Task: estimate the r2SCAN+U result for monoclinic In2UBr6 [P21/c, monoclinic].
Answer: E_form -1.26 eV atom⁻¹

Task: estimate the r2SCAN meta-GGA result for orthorhombic SrMgIn [Pnma, orthorhombic].
Answer: E_form -0.42 eV atom⁻¹

Q: What does r2SCAN+U give for tetragonal CuMoSbO6 [P42nm, tetragonal]?
A: The E_form is -1.58 eV atom⁻¹.

Task: estimate the r2SCAN meta-GGA result for PbBi6O12 [R-3].
Answer: E_form -1.10 eV atom⁻¹

Q: What does r2SCAN+rVV10 give for NaCdPS4 [I-4]?
A: The E_form is -0.69 eV atom⁻¹.

Task: estimate the r2SCAN meta-GGA result for AcMnCuH6 [P-6m2].
Answer: E_form -0.33 eV atom⁻¹

Task: estimate the r2SCAN+U result for orthorhombic Hg6Cr2O9 [P212121, orthorhombic].
Answer: E_form -1.03 eV atom⁻¹

Q: What does r2SCAN meta-GGA give for orthorhombic RuPd3As2 [Ibam, orthorhombic]?
A: The E_form is -0.36 eV atom⁻¹.

Q: What does r2SCAN meta-GGA give for monoclinic Ca2AlGe2 [C2/m, monoclinic]?
A: The E_form is -0.60 eV atom⁻¹.

Task: estimate the r2SCAN meta-GGA result for orthorhombic TaVRhPt [Pmmm, orthorhombic].
Answer: E_form -0.61 eV atom⁻¹

Task: estimate the r2SCAN meta-GGA result for trigonal Ag7Au3Sb [P3m1, trigonal].
Answer: E_form 0.06 eV atom⁻¹

Task: estimate the r2SCAN meta-GGA result for Ta2Al5Ge5 [Cmcm].
Answer: E_form -0.12 eV atom⁻¹

Q: What does r2SCAN meta-GGA give for orthorhombic RbLiCuF6 [Imma, orthorhombic]?
A: The E_form is -2.14 eV atom⁻¹.

Q: What does r2SCAN meta-GGA give for ZrTi2Nb2 [P2/c]?
A: The E_form is 0.09 eV atom⁻¹.

Task: estimate the r2SCAN+U result for monoclinic RbCo2F6 [C2/m, monoclinic].
Answer: E_form -2.43 eV atom⁻¹

Q: What does r2SCAN meta-GGA give for tetragonal Ba5Pt2In [I4/mcm, tetragonal]?
A: The E_form is -0.67 eV atom⁻¹.